Computed values

1. amorphous InGaZnO4, O atom (bonded to 2 Ga and 1 Zn; 2.86 Å from the defect) at interstitial H (charge -1; as H on metal; nearest metals In at 1.8 Å, In at 2.0 Å, Ga at 2.7 Å, Zn at 2.7 Å and Zn at 3.0 Å): HSE06 on r2SCAN geometries (remark: such values missed their lab check; a learned potential made the glass; usually not the lowest form at this charge; includes a lasting rearrangement of the glass) C_Q(¹⁷O) 4.43 MHz